Simulation summary

Formula	Space group	Case	Functional	Remark	Result
rhombohedral Bi2Te3	-	B dopant on a Te site (B_Te), on the 6c site with 3 Bi + 2 Te neighbours at a mean 3.36 Å	r2SCAN+rVV10	-	nearest-neighbor B-Te distance (charge state +3) 2.29 angstrom; B displacement from the ideal lattice site, charge state +3 2.75 angstrom; nearest-neighbor B-Te distance (charge state -1) 2.30 angstrom; B displacement from the ideal lattice site, charge state -1 2.69 angstrom; nearest-neighbor B-Bi distance (charge state -2) 2.38 angstrom; B displacement from the ideal lattice site, charge state -2 0.68 angstrom
alpha-GeTe	R3m	B on Ge's site	DD-RSH-CAM	-	nearest-neighbor B-Te distance (charge state +1) 2.20 angstrom; B displacement from the ideal lattice site, charge state +1 1.11 angstrom; nearest-neighbor B-Te distance (charge state 0) 2.26 angstrom; B displacement from the ideal lattice site, charge state 0 0.86 angstrom; nearest-neighbor B-Te distance (charge state -1) 2.41 angstrom; B displacement from the ideal lattice site, charge state -1 0.46 angstrom
trigonal Te	-	B in an interstitial position (B_i)	r2SCAN+rVV10	this charge state isn't settled	nearest-neighbor B-Te distance (charge state +3) 2.21 angstrom